First-principles data

amorphous InGaZnO4 (cooled at 3 K/ps), O atom (bonded to 2 In and 1 Zn at 1.89 to 2.06 Å) (the lower in coupling of 2 such), defect-free, quenched sample 3 by LAK on r²SCAN geometries (remark: such values missed their lab check; a learned potential made the glass) => ¹⁷O C_Q 4.11 MHz
non-crystalline In-Ga oxide of metal composition In:Ga = 3:1, O atom (bonded to 3 In and 1 Ga; 2.60 Å from the defect) at interstitial H (charge +1; as a hydroxyl; nearest metals Ga at 2.4 Å, In at 2.5 Å, Ga at 2.5 Å, In at 2.6 Å and In at 3.3 Å) by DFT (r2SCAN) (remark: such values missed their lab check; a learned potential made the glass) => ¹⁷O C_Q 2.23 MHz, EFG tensor asymmetry 0.13
non-crystalline In-Ga oxide of metal composition In:Ga = 2:1, O atom (bonded to 4 In at 2.07 to 2.46 Å), pristine structure from quench run 1 by r²SCAN with semicore states (remark: such values missed their lab check; a learned potential made the glass; the sign means little, as η is near 1) => ¹⁷O C_Q -2.72 MHz
In-Ga-Zn oxide (amorphous, 4:2:3 metal atomic ratio), O atom (bonded to 3 In and 1 Zn; 3.10 Å from the defect) at interstitial H (charge -1; as H on metal; nearest metals In at 1.9 Å, In at 1.9 Å, Zn at 3.5 Å, Zn at 3.5 Å and In at 3.6 Å) by DFT (r2SCAN) (remark: such values missed their lab check; a learned potential made the glass; usually not the lowest form at this charge; includes a lasting rearrangement of the glass) => ¹⁷O C_Q -1.70 MHz, EFG tensor asymmetry 0.84
In-Ga-Zn oxide (amorphous, 4:1:1 metal atomic ratio), O atom (bonded to 4 In; 3.23 Å from the defect) at interstitial H (charge -1; as a hydroxyl; nearest metals In at 2.4 Å, Zn at 2.5 Å, In at 2.5 Å, In at 2.8 Å and In at 2.9 Å) by HSE06 on r²SCAN geometries (remark: such values missed their lab check; a learned potential made the glass; metals trap two of the electrons, and in HSE06 such forms are almost never as stable as charge +1; includes a lasting rearrangement of the glass) => ¹⁷O C_Q 1.19 MHz
In-Ga-Zn oxide (amorphous, 3:1:2 metal atomic ratio), O atom (bonded to 1 In, 1 Ga and 2 Zn; 2.68 Å from the defect) at an O vacancy holding two H (charge +2; as one H on metal and a hydroxyl; the missing O was bonded to 1 In, 1 Ga and 2 Zn; nearest metals Zn at 1.7 Å, Ga at 2.0 Å, Zn at 2.1 Å, In at 3.0 Å and Ga at 3.4 Å) by DFT (r2SCAN) (remark: such values missed their lab check; a learned potential made the glass; includes a lasting rearrangement of the glass) => ¹⁷O C_Q 2.65 MHz, EFG tensor asymmetry 0.62